Calculated properties

| compound | symmetry | case | functional | result |
|---|---|---|---|---|
| orthorhombic TiNi2Pd3 | Cmmm | - | DFT-r2SCAN | Curie temp. 107 K; TMF 144 K; TCW 144 K; spin-wave bandwidth 332 meV; spin-wave stiffness 465 meV Å²; exchange stiffness constant Aex 2.3 pJ/m |
| Y2Co(SO4)2(TeO3)2 | P-1 | at 300 K | r²SCAN+U | median MFP of heat-carrying phonons 17 nm; median heat-carrier lifetime 6.7 ps |
| rhombohedral yttrium oxyfluoride | - | F_O, under the most favorable growth conditions for the defect | r²SCAN with HSE06 band edges | defect formation energy at the valence band maximum (q = +1) -4.93 eV |
| t-lithium manganese(III) oxide | - | - | DFT-r2SCAN | TCW -333 K |